Q: What does PBEsol give for the antipolar Pbca phase of HfO₂ with Y substituted on 18.8% of the cation sites and 4.69% of the O sites vacant for charge compensation (stress-free, one quasi-random Hf26Y6O61 cell) (remark: not checked against measurements; the polar phase is strongly distorted; a more distorted form of the stress-free antipolar phase is lower)?
A: The energy relative to the polar Pca21 phase is 4.0 meV per formula unit.

Task: estimate the r2SCAN result for P42/nmc-phase HfO₂ whose cation sites are 6.25% Sc and whose anion sites are 3.12% F (stress-free, one quasi-random Hf30Sc2O62F2 cell) (remark: the same calculation in r2SCAN+rVV10 missed its lab check).
Answer: energy relative to the polar Pca21 phase 78.6 meV per formula unit

Task: estimate the r2SCAN+rVV10 result for Hf₀.₅Zr₀.₅O₂, antipolar o-phase (Pbca), W on 12.5% and compensating vacancies on 6.25% of cation sites (stress-free, one quasi-random Zr14Hf12W4O64 cell) (remark: not checked against measurements; the polar phase is strongly distorted).
Answer: energy relative to the polar Pca21 phase 4.2 meV per formula unit

Task: estimate the r2SCAN+rVV10 result for antipolar Pbca-ZrO₂ with 6.25% of the host cations replaced by lanthanum and 6.25% by tantalum (stress-free, one quasi-random Zr28La2Ta2O64 cell) (remark: not checked against measurements).
Answer: energy relative to the polar Pca21 phase -14.6 meV per formula unit

Q: What does r2SCAN give for P42/nmc-phase Hf₀.₅Zr₀.₅O₂ with 3.12% Y and 3.12% Ga cation substitution, compensated by vacancies on 1.56% of the O sites (stress-free, one quasi-random Hf15Zr15YGaO63 cell) (remark: the same calculation in r2SCAN+rVV10 missed its lab check)?
A: The energy relative to the polar Pca21 phase is 15.1 meV per formula unit.

Q: What does r2SCAN give for Nb-doped monoclinic ZrO₂ (P21/c) with 12.5% of cation sites doped and charge-compensating cation vacancies on 3.12% of cation sites (stress-free, one quasi-random Zr27Nb4O64 cell) (remark: not checked against measurements)?
A: The energy relative to the polar Pca21 phase is -57.4 meV per formula unit.

Task: estimate the HSE06 on r2SCAN+rVV10 geometries result for O-deficient t-Hf₀.₇₅Zr₀.₂₅O₂ (P42/nmc) with 1.56% of O sites vacant and uncompensated (stress-free, one quasi-random Hf24Zr8O63 cell) (remark: the same calculation in r2SCAN+rVV10 missed its lab check).
Answer: energy relative to the polar Pca21 phase 62.4 meV per formula unit

Q: What does r2SCAN give for antipolar Pbca-HfO₂ with 3.12% of the host cations replaced by lutetium and 3.12% by tantalum (stress-free, one quasi-random Hf30LuTaO64 cell) (remark: not checked against measurements)?
A: The energy relative to the polar Pca21 phase is -16.1 meV per formula unit.

Task: estimate the r2SCAN+rVV10 result for Sn-doped Pbcn Hf₀.₅Zr₀.₅O₂ (6.25 cat.% Sn) (stress-free, one quasi-random Hf15Zr15Sn2O64 cell) (remark: not checked against measurements).
Answer: energy relative to the polar Pca21 phase 62.2 meV per formula unit

Task: estimate the r2SCAN+rVV10 result for HfO₂:N in the monoclinic P21/c phase, N on 6.25% of the anion sublattice, compensating V_O on 3.12% of sites (stress-free, Hf32O58N4 cell) (remark: not checked against measurements).
Answer: energy relative to the polar Pca21 phase -51.8 meV per formula unit

Task: estimate the HSE06 on r2SCAN+rVV10 geometries result for the non-polar Pbcn phase of HfO₂ with 6.25% of the cations replaced by La and 6.25% by Ta (stress-free, one quasi-random Hf28La2Ta2O64 cell) (remark: not checked against measurements).
Answer: energy relative to the polar Pca21 phase -10.8 meV per formula unit

Task: estimate the r2SCAN result for monoclinic (P21/c) ZrO2 with Cd on 3.12% of the cation sites and compensating vacancies on 1.56% of the O sites (stress-free, one quasi-random Zr31CdO63 cell) (remark: not checked against measurements).
Answer: energy relative to the polar Pca21 phase -48.8 meV per formula unit

Task: estimate the HSE06 on r2SCAN+rVV10 geometries result for P42/nmc-phase ZrO₂ with 6.25% La and 6.25% Al cation substitution, compensated by vacancies on 3.12% of the O sites (stress-free, one quasi-random Zr28La2Al2O62 cell) (remark: the same calculation in r2SCAN+rVV10 missed its lab check; the polar phase is strongly distorted; the tetragonal cell is distorted, and is tetragonal only on average).
Answer: energy relative to the polar Pca21 phase -45.7 meV per formula unit

Task: estimate the r2SCAN+rVV10 result for aluminum and tantalum co-doped tetragonal-phase HfO₂ (P42/nmc), at 3.12% and 3.12% of cation sites, respectively (stress-free, one quasi-random Hf30AlTaO64 cell) (remark: this method missed its lab check; the tetragonal cell is distorted, and is tetragonal only on average).
Answer: energy relative to the polar Pca21 phase 55.5 meV per formula unit

Task: estimate the r2SCAN+rVV10 result for monoclinic HfO₂, space group P21/c, with Ga on 12.5% and Nb on 12.5% of cation sites (stress-free, one quasi-random Hf24Ga4Nb4O64 cell) (remark: not checked against measurements).
Answer: energy relative to the polar Pca21 phase -45.6 meV per formula unit

Task: estimate the PBEsol result for the non-polar Pbcn phase of HfO₂ with 12.5% of the cations replaced by In and 12.5% by Ta (stress-free, one quasi-random Hf24In4Ta4O64 cell) (remark: not checked against measurements).
Answer: energy relative to the polar Pca21 phase 21.2 meV per formula unit

Q: What does PBEsol give for non-polar orthorhombic (Pbcn) HfO2 with Al on 6.25% of the cation sites and compensating vacancies on 1.56% of the O sites, with the dopants filling adjacent cation planes in turn, normal to the polar phase's c axis (stress-free, Hf30Al2O63 cell) (remark: not checked against measurements)?
A: The energy relative to the polar Pca21 phase is 53.0 meV per formula unit.

Q: What does r2SCAN+rVV10 give for the non-polar Pbcn phase of ZrO₂ with 6.25% of the cations replaced by Sc and 6.25% by Ta (stress-free, one quasi-random Zr28Sc2Ta2O64 cell) (remark: not checked against measurements)?
A: The energy relative to the polar Pca21 phase is 89.6 meV per formula unit.

Q: What does PBEsol give for the antipolar Pbca phase of HfO₂ with Yb substituted on 18.8% of the cation sites and 4.69% of the O sites vacant for charge compensation (stress-free, one quasi-random Hf26Yb6O61 cell) (remark: not checked against measurements; the polar phase is strongly distorted; a more distorted form of the stress-free polar phase is lower; the antipolar phase is strongly distorted)?
A: The energy relative to the polar Pca21 phase is -25.3 meV per formula unit.

Task: estimate the LDA result for Ce-doped Pbcn HfO₂ (3.12 cat.% Ce) (stress-free, one quasi-random Hf31CeO64 cell) (remark: not checked against measurements).
Answer: energy relative to the polar Pca21 phase 121.9 meV per formula unit

Task: estimate the LDA result for antipolar orthorhombic (Pbca) ZrO2 with Ga on 12.5% of the cation sites and Ta on 12.5% of the cation sites (stress-free, one quasi-random Zr24Ga4Ta4O64 cell) (remark: not checked against measurements).
Answer: energy relative to the polar Pca21 phase 10.2 meV per formula unit

Task: estimate the HSE06 on r2SCAN+rVV10 geometries result for the non-polar Pbcn phase of Hf₀.₅Zr₀.₅O₂ with 6.25% of the cations replaced by Y and 6.25% by Ta (stress-free, one quasi-random Hf14Zr14Y2Ta2O64 cell) (remark: not checked against measurements).
Answer: energy relative to the polar Pca21 phase 12.6 meV per formula unit

Q: What does r2SCAN give for vacancy-compensated Mg-doped Hf₀.₅Zr₀.₅O₂ (monoclinic, P21/c) with 6.25% Mg on cation sites and 3.12% vacancies on O sites (stress-free, one quasi-random Hf15Zr15Mg2O62 cell) (remark: not checked against measurements)?
A: The energy relative to the polar Pca21 phase is -54.9 meV per formula unit.

Q: What does r2SCAN give for the nonpolar Pbcn phase of HfO₂ with 3.12% of the cations replaced by Gd, 3.12% by Sc and 1.56% of the O atoms removed for charge neutrality (stress-free, one quasi-random Hf30GdScO63 cell) (remark: not checked against measurements)?
A: The energy relative to the polar Pca21 phase is 42.3 meV per formula unit.